Simulation summary

## tetragonal CdZnS₂ (space group No. 115), at 1 GPa
PBEsol results
me*: 0.14 mₑ

## tetragonal InAl₃P₄ (space group No. 115)
PBEsol results
remark: doubtful
me*: 0.32 mₑ

## rhombohedral NaNCO (space group No. 160)
LDA results
me*: 0.61 mₑ

## zinc-blende BP (space group No. 216), (110) in-plane biaxial strain of +0.75%
PBEsol results
remark: doubtful
me*: 0.31 mₑ
experiment: unstrained BP (zincblende, F-43m): electron mass 0.67 m_e (300 K)